## monoclinic HfO<sub>2</sub>(-111) fluorinated to 18.3 F atoms/nm², O atom (bonded to H and C; donating an H bond to F) of intact adsorbed HCOOH, adsorption density 0.76 nm⁻²
PBEsol ΔSCF on r²SCAN+rVV10 geometries results
remark: its lab check passed, but had no case like this; the surface is metastable, as it has a lower form; a bond of the surface opens
O 1s core-level binding energy (CLBE, from the surface's pre-adsorption vacuum level, aligned to one measured peak): 540.87 eV
O 1s chemical shift referenced to the substrate's own O 1s line: 3.04 eV

## Ir(111) with one fcc-bound O atom per four top-layer Ir atoms (2×2 periodicity), surface O atom (bonded to Ir, and to C of the adsorbate; 0.7 Å above the adsorbate-free surface's top heavy atom) beside intact adsorbed acetylacetone (enol), adsorption density 0.98 nm⁻²
r²SCAN ΔSCF on r²SCAN+rVV10 geometries results
remark: its lab check passed, but had no case like this; a bond of the surface opens
O 1s core-level binding energy relative to E<sub>F</sub> (calibrated against one experimental peak): 530.03 eV

## clean amorphous InGaZnO<sub>4</sub>, O atom (bonded to C; one of 5 alike) of intact adsorbed W(CO)6, adsorption density 0.86 nm⁻²
r²SCAN ΔSCF on r²SCAN+rVV10 geometries results
remark: its lab check passed, but had no case like this; one small patch, and a learned potential made the glass; a bond of the surface opens
O 1s core-level binding energy (CLBE, from the surface's pre-adsorption vacuum level, aligned to one measured peak): 539.20 eV
O 1s chemical shift referenced to the substrate's own O 1s line: 3.16 eV
O 1s BE shift from the substrate line (initial-state part only): 2.78 eV
final-state term of ΔE<sub>B</sub>(O 1s) relative to the substrate peak: 0.38 eV

## amorphous SiO<sub>2</sub> surface with Si-CH<sub>3</sub> species at an areal density of 4.1 nm⁻², O atom (in C5H2F6O2; bonded to H and C; donating an H bond to O) of reacted hexafluoroacetylacetone (enol) (turned into C6H5F6O2 (with CH3 from the slab, on Si)), adsorption density 0.69 nm⁻²
PBEsol ΔSCF on r²SCAN+rVV10 geometries results
remark: its lab check passed, but had no case like this; one small patch, and a learned potential made the glass; other products may be lower
O 1s core-level binding energy (CLBE, from the surface's pre-adsorption vacuum level, aligned to one measured peak): 538.49 eV
O 1s chemical shift referenced to the substrate's own O 1s line: 1.19 eV